Al₇Si (P4/mmm) | PET-OMAD-S (machine-learned potential) | elastic stiffness c44 35.66 GPa
AgBiIP (Pm), at 1.5 GPa | PBE | unit-cell edge length a 4.125 Å | b 4.108 Å | cell length c 12.96 Å | density ρ 7.277 g/cm³ | mean NN distance 2.729 Å | mean first-shell distance ⟨R⟩ for the I site 3.123 Å